Calculated properties

formula; system; theory; remark; Zn 1s XPS binding energy shift (initial-state approximation) referenced to the mean of all Zn sites in the defect-free film [eV]; initial-state Zn 1s core-level shift (CLS) from the same atom's binding energy in the pristine structure [eV]
low-density a-InGaZnO₄ (ρ = 4.75 g/cm³); "Zn atom (bonded to 4 O; 3.17 Å from the defect) at an O vacancy (charge +2; the missing O was bonded to 1 In and 3 Zn; nearest metals In at 2.0 Å, Zn at 2.0 Å, Zn at 2.3 Å, Zn at 3.1 Å and Zn at 3.2 Å)"; r2SCAN; "not checked against measurements; a learned potential made the glass; without the cell's charged background, about 0.2 eV higher per unit of positive charge; with the core hole its sign may differ"; 0.50; -0.13